| crystal | system | functional | remark | result |
|---|---|---|---|---|
| reaction MoH2(EtCp)2* → MoH2(cyclo[C(CHCH3)CHCHCHCH])(EtCp)* + H* on Mo(110) | - | RPBE//rev-vdW-DF2 | it probably has a faster way to split | forward barrier E_a,fwd, referenced to the adsorbed reactant 0.48 eV; apparent activation energy relative to the gas-phase reactant -1.70 eV |
| *RuO4 → *RuO3 + *O on Ru(0001) predosed with hydrogen to 11.8 atoms nm⁻² | surface cell area 1.02 nm² | optB88-vdW//rev-vdW-DF2 | the same calculation in rev-vdW-DF2 missed its lab check on clean surfaces' barriers; it may split as it lands | forward barrier E_a,fwd, referenced to the adsorbed reactant 0.28 eV |